First-principles data

When orthorhombic CrAs₂ (space group Pnnm, #58) is calculated with N12-SX (remark: not the ground state), the theoretical band gap is 0.56 eV. When AuTaO3 (space group R-3c) (on the lattice of AgTaO3) is calculated with PBEsol, the theoretical band gap is 0.87 eV. When trigonal LaAgZnAs₂ (space group P3m1, #156) is calculated with HSE06, the theoretical band gap is 0.81 eV. As measured, unstrained YGe (Cmcm) has a band gap of 0 eV (metallic, no gap). We ran HSEsol on CrB-type YGe (-1.6% equibiaxial strain in (001)) and found that its theoretical band gap is 0.00 eV. When rhombohedral Sc₄In₃N₇ (space group R3m, #160) is calculated with LDA, the theoretical band gap is 0.69 eV. Experimentally, unstrained LaGaO3 (orthorhombic perovskite, Pnma) has a band gap of 4.4 eV. When orthorhombic LaGaO3 (space group Pnma) (+1.2% shear strain between [100] and [010]) is calculated with LDA, the theoretical band gap is 3.65 eV. We ran HSE12s on orthorhombic Sr₂Cu₂Al (space group Immm, #71) (at the lattice parameters of Sr₂Zn₂Al) and found that its theoretical band gap is 0.00 eV. When RbTaOBr4 (space group C2) is calculated with PBEsol, the theoretical band gap is 2.19 eV. We ran HSE12 on RuCuAl (space group P-3m1) and found that its theoretical band gap is 0.00 eV. When tetragonal SrMgO₂ (space group P4/nmm, #129) is calculated with PBEsol, the theoretical band gap is 3.14 eV. When hexagonal HfZrCSb (space group P6̄m2, #187) is calculated with r2SCAN+D3(BJ)-ATM+SOC, the theoretical band gap is 0.00 eV. We ran DD-r2SCANH on Ga2BN2As (space group Imm2) and found that its theoretical band gap is 1.74 eV. When orthorhombic ordered In₀.₅Ga₀.₅S (space group Pmn2₁, #31) is calculated with HSE06, the theoretical band gap is 2.75 eV. We ran PBEsol on monoclinic Be₃CdSe₂Te₂ (space group C2, #5) and found that its theoretical band gap is 2.11 eV. When monoclinic Sc₃In₃Ga₂N₈ (space group P2/m, #10) is calculated with r²SCAN, the theoretical band gap is 1.75 eV. We ran HISS on orthorhombic Cu₂In (space group Cmcm, #63) (at 4 GPa) and found that its theoretical band gap is 0.00 eV. When AgCuTl2S4 (space group I-42m) (+1.2% biaxial strain in the (001) plane) is calculated with r²SCAN, the theoretical band gap is 0.00 eV. We ran HSE06 on Na2LiSe3 (space group Cm) and found that its theoretical band gap is 1.96 eV. When F (space group P63/m) (at 1 GPa) is calculated with GW (G0W0 from PBEsol), the theoretical band gap is 10.66 eV. We ran HSE06 on Sr2Se3 (space group I41md) and found that its theoretical band gap is 1.27 eV. When T′-La2CuO4 (space group I4/mmm) (-2.25% biaxial strain in the (100) plane) is calculated with HSE06, the theoretical band gap is 0.00 eV. When rhombohedral Na₂LiRhCl₆ (space group R3, #146) (uniaxial strain ε = -0.8% along [0001]) is calculated with PBEsol, the theoretical band gap is 1.96 eV. We ran HSE06+D3 on POCl (space group P4/nmm) and found that its theoretical band gap is 1.84 eV. We ran TPSS on SrPtO3 (space group P63mc) (on the lattice of SrNiO3) and found that its theoretical band gap is 0.25 eV.